DFT results

a single Ga adatom on Ru(0001), with a full layer of H in fcc hollows by r²SCAN+rVV10 -> nearest-neighbor H distance at the lowest-energy site 2.16 angstrom, adsorption height at the most stable site, measured from the clean surface's topmost atom 1.43 angstrom, net atomic charge from Bader analysis at the most stable site 0.46 e, abs(m<sub>s</sub>) of the adatom from Hirshfeld partitioning, lowest-energy adsorption site 0.00 Bohr magnetons
single Ga adatom on fully H-passivated 4H-SiC(0001), one H on every outermost Si atom by r²SCAN+rVV10 (remark: may depend on the cell and k-mesh) -> distance to the closest H atom at the transition state for the easiest surface hop 2.20 angstrom, height h at the TS of the most favorable hop, above the top atom of the clean surface 1.92 angstrom, Bader partial charge at the lowest-barrier hop's transition state 0.16 e, magnitude of the adatom's Hirshfeld spin moment at the transition state of the lowest-barrier hop 0.68 Bohr magnetons